Simulation summary

r2SCAN+rVV10 run on BiSb5 (Cc) finished: E_f = 0.00 eV/atom
r²SCAN run on Y2Ni2Al (Immm) finished: E_f = -0.52 eV/atom